compound, space group, functional, calculated band gap Eg [eV]
tetragonal CaAu2In2, #139, HISS, 0.0